Computed values

r2SCAN+rVV10 run on KBeB3C2 (P212121) finished: formation energy = 0.03 eV/atom
r2SCAN run on La₆CuZn (No. 123) finished: largest atomic moment = 0.25 μB, magnetisation = 0.00 T, size of the spin polarisation at Fermi level = 5 %, lead of parallel spins over the best other order = -55 meV per magnetic atom
r2SCAN run on MgBeF₄ (No. 82) finished: net magnetic moment = 0.00 μB/atom
DD-r2SCANH with spin-orbit coupling run on thallium(I) oxide (No. 164) finished: calculated band gap = 0.73 eV
r2SCAN run on LiNbTe₂ (No. 164) finished: width of the hyperbolic range of photon energy = 0.00 eV, chroma C* = 4, lightness L* = 62, redness a* = 2, yellowness b* = 4, least plasma energy over polarisations = 1.37 eV
r2SCAN+U run on MnCrO₃ (No. 2) finished: net magnetic moment = 0.00 μB/atom
HSE06 run on corderoite (Hg₃S₂Cl₂) finished: calculated least direct gap = 3.15 eV; vs experiment: optical gap 3.2 eV
HSE06 run on Be6NbO7(BO3) (P2) finished: calculated band gap = 3.45 eV